{"formula": "C7H6N6O6", "sg": "P-1", "xc": "r2SCAN+rVV10", "ratio of bulk modulus to shear modulus": 2.59, "longitudinal speed of sound [km s⁻¹]": 4.06, "transverse elastic wave velocity v_t [km s⁻¹]": 2.05, "average sound speed v_avg [km s⁻¹]": 2.30, "Debye temperature [K]": 323, "amorphous limit of the lattice thermal conductivity [W m-1 K-1]": 1.0}
{"formula": "Al₂MoSc", "sg": "Immm", "xc": "r2SCAN", "remark": "metallic, and in good metals electrons carry most of the heat", "ratio of bulk modulus to shear modulus": 1.75, "longitudinal speed of sound [km s⁻¹]": 6.83, "transverse elastic wave velocity v_t [km s⁻¹]": 3.89, "average sound speed v_avg [km s⁻¹]": 4.32, "Debye temperature [K]": 504, "amorphous limit of the lattice thermal conductivity [W m-1 K-1]": 1.2}
{"formula": "HoIn", "sg": "Pm3̄m", "xc": "r2SCAN", "remark": "metallic, and in good metals electrons carry most of the heat", "ratio of bulk modulus to shear modulus": 2.75, "longitudinal speed of sound [km s⁻¹]": 3.24, "transverse elastic wave velocity v_t [km s⁻¹]": 1.60, "average sound speed v_avg [km s⁻¹]": 1.80, "Debye temperature [K]": 181, "amorphous limit of the lattice thermal conductivity [W m-1 K-1]": 0.41}
{"formula": "CaGeNi₂", "sg": "P6₃/mmc", "xc": "r2SCAN", "remark": "metallic, and in good metals electrons carry most of the heat", "ratio of bulk modulus to shear modulus": 2.02, "longitudinal speed of sound [km s⁻¹]": 4.99, "transverse elastic wave velocity v_t [km s⁻¹]": 2.72, "average sound speed v_avg [km s⁻¹]": 3.04, "Debye temperature [K]": 349, "amorphous limit of the lattice thermal conductivity [W m-1 K-1]": 0.86}
{"formula": "GeHf₂NiSi", "sg": "C2/m", "xc": "r2SCAN", "remark": "metallic, and in good metals electrons carry most of the heat", "ratio of bulk modulus to shear modulus": 2.02, "longitudinal speed of sound [km s⁻¹]": 5.07, "transverse elastic wave velocity v_t [km s⁻¹]": 2.77, "average sound speed v_avg [km s⁻¹]": 3.09, "Debye temperature [K]": 366, "amorphous limit of the lattice thermal conductivity [W m-1 K-1]": 0.94}
{"formula": "CaTi2O5", "sg": "Cmcm", "xc": "r2SCAN", "ratio of bulk modulus to shear modulus": 2.79, "longitudinal speed of sound [km s⁻¹]": 7.85, "transverse elastic wave velocity v_t [km s⁻¹]": 3.87, "average sound speed v_avg [km s⁻¹]": 4.34, "Debye temperature [K]": 556, "amorphous limit of the lattice thermal conductivity [W m-1 K-1]": 1.6}
{"formula": "GeMg₃Rh₄", "sg": "I4/mmm", "xc": "r2SCAN", "remark": "metallic, and in good metals electrons carry most of the heat", "ratio of bulk modulus to shear modulus": 1.83, "longitudinal speed of sound [km s⁻¹]": 5.68, "transverse elastic wave velocity v_t [km s⁻¹]": 3.20, "average sound speed v_avg [km s⁻¹]": 3.55, "Debye temperature [K]": 437, "amorphous limit of the lattice thermal conductivity [W m-1 K-1]": 1.1}
{"formula": "Au₄Mg₂Pd₃", "sg": "C2/m", "xc": "r2SCAN", "remark": "metallic, and in good metals electrons carry most of the heat", "ratio of bulk modulus to shear modulus": 3.42, "longitudinal speed of sound [km s⁻¹]": 3.84, "transverse elastic wave velocity v_t [km s⁻¹]": 1.76, "average sound speed v_avg [km s⁻¹]": 1.98, "Debye temperature [K]": 233, "amorphous limit of the lattice thermal conductivity [W m-1 K-1]": 0.64}
{"formula": "InMnRh₂", "sg": "Fm3̄m", "xc": "r2SCAN", "remark": "metallic, and in good metals electrons carry most of the heat", "ratio of bulk modulus to shear modulus": 2.20, "longitudinal speed of sound [km s⁻¹]": 5.24, "transverse elastic wave velocity v_t [km s⁻¹]": 2.79, "average sound speed v_avg [km s⁻¹]": 3.11, "Debye temperature [K]": 373, "amorphous limit of the lattice thermal conductivity [W m-1 K-1]": 0.98}
{"formula": "BRh₃Zr", "sg": "Pm3̄m", "xc": "r2SCAN", "remark": "metallic, and in good metals electrons carry most of the heat", "ratio of bulk modulus to shear modulus": 2.24, "longitudinal speed of sound [km s⁻¹]": 6.19, "transverse elastic wave velocity v_t [km s⁻¹]": 3.28, "average sound speed v_avg [km s⁻¹]": 3.66, "Debye temperature [K]": 454, "amorphous limit of the lattice thermal conductivity [W m-1 K-1]": 1.2}
{"formula": "Hg₂O₇V₂", "sg": "Pnma", "xc": "r2SCAN", "ratio of bulk modulus to shear modulus": 3.06, "longitudinal speed of sound [km s⁻¹]": 4.56, "transverse elastic wave velocity v_t [km s⁻¹]": 2.18, "average sound speed v_avg [km s⁻¹]": 2.45, "Debye temperature [K]": 312, "amorphous limit of the lattice thermal conductivity [W m-1 K-1]": 0.91}
{"formula": "NiPd₂Se₆", "sg": "C2/m", "xc": "r2SCAN+rVV10", "remark": "metallic, and in good metals electrons carry most of the heat", "ratio of bulk modulus to shear modulus": 3.34, "longitudinal speed of sound [km s⁻¹]": 3.02, "transverse elastic wave velocity v_t [km s⁻¹]": 1.40, "average sound speed v_avg [km s⁻¹]": 1.57, "Debye temperature [K]": 170, "amorphous limit of the lattice thermal conductivity [W m-1 K-1]": 0.43}